DFT results

A Hf atom (bonded to 4 O, and to 2 O of the surface) of intact adsorbed Hf(OiPr)4 on surface-hydroxylated m-HfO$_{2}$($\bar{1}$11) (2.3 OH_t and 2.3 OH_br per nm²) (adsorbed at an areal density of 0.57/nm²) was studied in r²SCAN on r²SCAN+rVV10 geometries, where its Bader charge of Hf (ground state) equals 2.62 e, its Bader charge of Hf (with the core hole, counting its charge) equals 2.77 e and its adsorbate's gain of Bader electrons with the core hole (which overstates the charge transfer) equals 0.27.